crystal	system	method	remark	result
bare W(110)	reaction Hf(NMe2)4 → C8H23HfN4* + H* (by C-H scission; Hf(NMe2)4 = tetrakis(dimethylamido)hafnium) at a full inhibitor layer of hexamethyldisilazane (bound by SiMe3(NHSiMe3) → Si2C6H18N* + ½ H2; 2.0 per nm²), 1.48 nm² cell, gas at 10 Pa	transition-state theory on r2SCAN+rVV10	not checked against measurements; an unconfirmed saddle; the inhibitors move aside, over an unknown barrier; with estimated vibrations	base-10 logarithm of the Arrhenius A factor for reaction from the adsorbed precursor state in s⁻¹ at 250 °C 8.5; log10 of the first-order rate constant for reaction of the adsorbed species, in s⁻¹, at 250 °C -3.1
α-cristobalite SiO2(101) with 4.9 Si-H per nm²	reaction HfCl4 → HfCl3* + Cl* (opening one of the surface's Si-O bonds), 1.63 nm² cell, gas at 10 Pa	transition-state theory on r2SCAN+rVV10	this method missed its lab check on sticking probabilities; with estimated vibrations	base-10 logarithm of the Arrhenius A factor for reaction from the adsorbed precursor state in s⁻¹ at 250 °C 11.7; log10 of the first-order rate constant for reaction of the adsorbed species, in s⁻¹, at 250 °C -2.1
clean Mo(110) surface	reaction Mo(MeCp)(CO)2(NO) → O* + C8H7MoNO2* (Mo(MeCp)(CO)2(NO) = dicarbonyl(methylcyclopentadienyl)(nitrosyl)molybdenum) at a full inhibitor layer of (dimethylamino)trimethylsilane (bound by SiMe3(NMe2) → SiC5H14N* + ½ H2; 2.0 per nm²), less one molecule per cell,, 10 Pa gas pressure, 1.54 nm² cell	transition-state theory on r2SCAN+rVV10	not checked against measurements; an unconfirmed saddle; with estimated vibrations	base-10 logarithm of the Arrhenius A factor for reaction from the adsorbed precursor state in s⁻¹ at 250 °C 13.1; log10 of the first-order rate constant for reaction of the adsorbed species, in s⁻¹, at 250 °C 12.3
AlN(0001) slab in which three of every four top aluminum atoms carry NH2 and the fourth carries NH3	reaction N-H* + Ru(dmbd)(CO)3 → N-Ru(CO)3(dmbd·H)* (Ru(dmbd)(CO)3 = tricarbonyl(2,3-dimethylbutadiene)ruthenium), 10 Pa gas pressure, 1.00 nm² cell	transition-state theory on r2SCAN+rVV10	this method missed its lab check on sticking probabilities; the polar slab has an unscreened field; with estimated vibrations	base-10 logarithm of the Arrhenius A factor for reaction from the adsorbed precursor state in s⁻¹ at 250 °C 14.2; log10 of the first-order rate constant for reaction of the adsorbed species, in s⁻¹, at 250 °C -10.5
hexagonal-phase La2O3(0001) hydroxylated to 10.0 OH groups/nm²	reaction aniline → NHPh* + H* (by N-H scission), 10 Pa gas pressure, 1.20 nm² cell	transition-state theory on r2SCAN+rVV10	this method missed its lab check on sticking probabilities; includes a rearrangement of the surface; the slab has a lower form; the surface has many forms, and lower ones may exist; with estimated vibrations	base-10 logarithm of the Arrhenius A factor for reaction from the adsorbed precursor state in s⁻¹ at 250 °C 12.6; log10 of the first-order rate constant for reaction of the adsorbed species, in s⁻¹, at 250 °C 10.2
bare TiN(100)	reaction HfCl4 → HfCl4* (between the inhibitors) at a full inhibitor layer of ethanol (bound by EtOH → C2H5O* + ½ H2; 6.7 per nm²), less one molecule per cell,, 1.78 nm² cell, gas at 10 Pa	transition-state theory on r2SCAN+rVV10	not checked against measurements; from a constrained structure, not a true saddle; the top may be a constrained point on the way into the layer; with estimated vibrations	base-10 logarithm of the Arrhenius A factor for reaction from the adsorbed precursor state in s⁻¹ at 250 °C 12.1; log10 of the first-order rate constant for reaction of the adsorbed species, in s⁻¹, at 250 °C 10.2
clean Cu(111) surface	reaction [C4H10N]* + HfCl4 → Cl* + [C4H10N]HfCl3 at a full inhibitor layer of butylamine (bound by BuNH2 → C4H10N* + ½ H2; 6.1 per nm²), 10 Pa gas pressure, 1.48 nm² cell	transition-state theory on r2SCAN+rVV10	not checked against measurements; from a constrained structure, not a true saddle; with estimated vibrations	base-10 logarithm of the Arrhenius A factor for reaction from the adsorbed precursor state in s⁻¹ at 250 °C 12.7; log10 of the first-order rate constant for reaction of the adsorbed species, in s⁻¹, at 250 °C -9.6
non-crystalline Si3N4 with 4.3 surface NH2 and 4.3 surface NH per square nanometer	reaction NH2* + APTES → C9H22NO3Si* + NH3 (APTES = (3-aminopropyl)triethoxysilane), 10 Pa gas pressure, 1.16 nm² cell	transition-state theory on r2SCAN+rVV10	this method missed its lab check on sticking probabilities; crowded by its periodic images; its edge-sharing tetrahedra may be unusually reactive; one patch of a glass that a learned potential made; the slab has a lower form; with estimated vibrations	base-10 logarithm of the Arrhenius A factor for reaction from the adsorbed precursor state in s⁻¹ at 250 °C 13.9; log10 of the first-order rate constant for reaction of the adsorbed species, in s⁻¹, at 250 °C -2.0
amorphous Al2O3 with 7.2 OH per 100 Å² of surface	reaction O-[C5H15N2Si]* + MoO2Cl2 → O-MoOCl2(O[C5H15N2Si])* at a full inhibitor layer of tris(dimethylamino)(methyl)silane (bound by SiMe(NMe2)3 + H* → SiC5H15N2* + C2H7N; 1.8 per nm²), 10 Pa gas pressure, 1.11 nm² cell	transition-state theory on r2SCAN+rVV10	not checked against measurements; one patch of a glass that a learned potential made; other bonds change too; the slab has a lower form; with estimated vibrations	base-10 logarithm of the Arrhenius A factor for reaction from the adsorbed precursor state in s⁻¹ at 400 °C 13.2; log10 of the first-order rate constant for reaction of the adsorbed species, in s⁻¹, at 400 °C 3.1
amorphous TiO2 with 4.1 OH per 100 Å² of surface	reaction O-H* + Ru(tmm)(CO)3 → O-Ru(CO)3(tmm·H)* (Ru(tmm)(CO)3 = tricarbonyl(trimethylenemethane)ruthenium) at a full inhibitor layer of trimethoxy(propyl)silane (bound by Si(nPr)(OMe)3 + H* → SiC5H13O2* + CH4O; 2.0 per nm²), 10 Pa gas pressure, 1.46 nm² cell	transition-state theory on r2SCAN+rVV10	not checked against measurements; one patch of a glass that a learned potential made; with estimated vibrations	base-10 logarithm of the Arrhenius A factor for reaction from the adsorbed precursor state in s⁻¹ at 250 °C 12.7; log10 of the first-order rate constant for reaction of the adsorbed species, in s⁻¹, at 250 °C -7.4
hydroxylated (-111) surface of monoclinic ZrO2, with 4.5 bridging OH groups per nm²	reaction C3H9Si* + H2O → C3H10OSi + H* at a full inhibitor layer of (dimethylamino)trimethylsilane (bound by SiMe3(NMe2) + H* → SiC3H9* + C2H7N; 3.0 per nm²), 10 Pa gas pressure, 1.33 nm² cell	transition-state theory on r2SCAN+rVV10	this method missed its lab check on layers' densities and losses; a lower path may exist; with estimated vibrations	base-10 logarithm of the Arrhenius A factor for reaction from the adsorbed precursor state in s⁻¹ at 250 °C 12.0; log10 of the first-order rate constant for reaction of the adsorbed species, in s⁻¹, at 250 °C -0.2
clean Ru(0001) surface	reaction Ru(dmbd)(CO)3 → Ru(dmbd)(CO)3* (between the inhibitors; Ru(dmbd)(CO)3 = tricarbonyl(2,3-dimethylbutadiene)ruthenium) at a full inhibitor layer of aniline (bound by aniline → C6H6N* + ½ H2; 1.9 per nm²), 10 Pa gas pressure, 1.57 nm² cell	transition-state theory on r2SCAN+rVV10	not checked against measurements; from a constrained structure, not a true saddle; the top may be a constrained point on the way into the layer; with estimated vibrations	base-10 logarithm of the Arrhenius A factor for reaction from the adsorbed precursor state in s⁻¹ at 250 °C 12.1; log10 of the first-order rate constant for reaction of the adsorbed species, in s⁻¹, at 250 °C 8.4
amorphous HfO2 with 6.7 OH per 100 Å² of surface	reaction O-H* + HfCp2Me2 → O-Hf(C5H5)2Me* + CH4 (HfCp2Me2 = bis(cyclopentadienyl)dimethylhafnium) at a full inhibitor layer of aniline (bound by aniline + OH* → C6H6N* + H2O; 4.2 per nm²), less one molecule per cell,, 10 Pa gas pressure, 1.19 nm² cell	transition-state theory on r2SCAN+rVV10	not checked against measurements; one patch of a glass that a learned potential made; with estimated vibrations	base-10 logarithm of the Arrhenius A factor for reaction from the adsorbed precursor state in s⁻¹ at 250 °C 11.3; log10 of the first-order rate constant for reaction of the adsorbed species, in s⁻¹, at 250 °C -8.7
bare Co(0001)	reaction Ru(tmm)(CO)3 → C7H5O3Ru* + H* (by C-H scission; Ru(tmm)(CO)3 = tricarbonyl(trimethylenemethane)ruthenium) at a full inhibitor layer of (dimethylamino)trimethylsilane (bound by SiMe3(NMe2) → SiC5H14N* + ½ H2; 2.0 per nm²), 1.47 nm² cell, gas at 10 Pa	transition-state theory on r2SCAN+rVV10	not checked against measurements; from a constrained structure, not a true saddle; the inhibitors move aside, over an unknown barrier; the top may be a constrained point on the way into the layer; with estimated vibrations	base-10 logarithm of the Arrhenius A factor for reaction from the adsorbed precursor state in s⁻¹ at 250 °C 12.1; log10 of the first-order rate constant for reaction of the adsorbed species, in s⁻¹, at 250 °C 6.2